Computed values

| Compound | Symmetry | Case | Theory | Remark | Result |
|---|---|---|---|---|---|
| AlWO4 | C2/m, No. 12 | vanadium dopant on a tungsten site, on 1 of 6 sublattice sites | HSE06 | - | a 9.049 Å; lattice constant b 5.744 Å; lattice constant c 4.527 Å; mean distance between the dopant and its 6 nearest neighbours 1.947 Å; relative change in mean atomic volume -0.444 % |
| CoCu2 | I4/mmm | (001) surface, 22.0 Å film | r2SCAN | doubtful: it includes the strain energy of another functional's geometry | surface formation energy 1.78 J m-2 |
| GaZnAu2La | I-4m2, No. 119 | silver dopant on a gold site (AgAu), on 1 of 10 sublattice sites | PBEsol | - | substitutional energy 0.80 eV |
| Ni3Fe2Mn | P4/mmm, No. 123 | (101) face, thickness t = 7.2 Å | SCAN+rVV10 | - | net spin moment 1.96 μB per atom |
| Cr3Ca2O8 | C2/m, No. 12 | - | vdW-DF-cx | - | average DOS within approximately ±0.4 eV of the Fermi level 0.446 states/eV per atom; spin polarization around the Fermi energy 99.98 %; largest atomic spin magnetic moment 2.024 μ_B |
| WNb2TaTe8 | Imm2, No. 44 | - | r2SCAN | doubtful: it includes the strain energy of another functional's geometry | enthalpy of formation -0.37 eV/atom |
| Hg4Au3AgS4 | P-1, No. 2 | - | PET-MAD-S 1.6 (machine-learned potential) | - | enthalpy of formation -0.19 eV/atom |
| TlMoOI4 | C2, No. 5 | - | rVV10 | not the ground state | bulk modulus K 19 GPa |
| Pt2GdGe2 | P4/nmm, No. 129 | - | PET-OMat-S (machine-learned potential) | - | bulk modulus K 124 GPa |
| K2PdH3Cl | Amm2 | - | PBEsol | - | calculated band-gap energy 2.20 eV |
| Al2Np | Fd-3m, No. 227 | zirconium dopant on a neptunium site (ZrNp), on 1 of 8 sublattice sites | PBEsol | - | a 7.627 Å; mean distance between the dopant and its 16 nearest neighbours 3.191 Å; relative change in mean atomic volume -0.642 % |
| WReS4 | Cm | sheet, 1 layer | rev-vdW-DF2 | - | work function 4.60 eV |
| TaCs2F2Br4 | C2/m, No. 12 | (110) face, thickness t = 12.2 Å | PBEsol | - | average DOS within approximately ±0.2 eV of the Fermi level 0.517 states/eV per atom |
| AgCa2 | Pnma, No. 62 | (110) face, thickness t = 3.5 Å | HSE06 | - | calculated band-gap energy 0.00 eV |
| In4TlI5 | C2/m, No. 12 | lead dopant on an indium site (PbIn) (site 2 of 2), on 1 of 12 sublattice sites | PBEsol | - | calculated max. energy gap near EF 0.649 eV; calculated electronic gap between occupied and empty levels 0.000 eV |
| Co4Rh3 | R-3m, No. 166 | (11-20) face, thickness t = 6.5 Å | r2SCAN | doubtful | spin polarization around the Fermi energy -64.60 % |